Task: estimate the r2SCAN+rVV10 result for the band of the Si-O stretch of OH bonded to Si (mixed with the motion of the slab's own bonds; one mode per cell) at the reacting site after the step O-H* + O-Hf(NEtMe)3* → (O)2Hf(NEtMe)2* + HNEtMe (earlier: Hf(NEtMe)4 binds at O-H and loses NEtMe as HNEtMe) on amorphous SiO2 surface with 4.1 OH groups per nm² (lateral cell size 1.5 nm²) (remark: not checked against measurements; one small patch, and a learned potential made the glass; the product may have lower forms; less sure, as it couples to atoms that were held).
Answer: integrated IR absorption intensity per cell, polarised along the surface normal 11 km/mol